DFT results

α-cristobalite SiO2(101) with 4.9 single Si-OH groups per nm², reaction O-Cu(dmap)* + H2 → O-CuH* + Hdmap (co-reactant's ligand exchange; following O-H* + Cu(dmap)2 → O-Cu(dmap)* + Hdmap; the grafted Cu is bonded to one O and one OH of the surface; dmap = 1-dimethylamino-2-propoxo), 1.63 nm² cell | ωB97M-V//r2SCAN+rVV10 (remark: r2SCAN+rVV10 missed its lab check on barriers; the reference surface relaxed to a lower form) | energy barrier measured from the adsorbed state: 1.30 eV | relative energy of the transition state (zero = separated reactants): 1.24 eV | backward barrier from the adsorbed products: 0.88 eV | ΔE‡_overall, largest rise from any state to a subsequent one, desorption step included: 1.96 eV